YbNi2Al3 (P6/mmm) was studied in the free ion's multiplets, where its effective paramagnetic moment μ_eff of the isolated f-electron ion at 300 K equals 4.5 μB. Within DFT-HSE06, tetragonal thallium magnesium hafnium sulfide (Tl2MgHfS4) (I-42m, no. 121) is found to have a calculated direct band gap of 2.10 eV.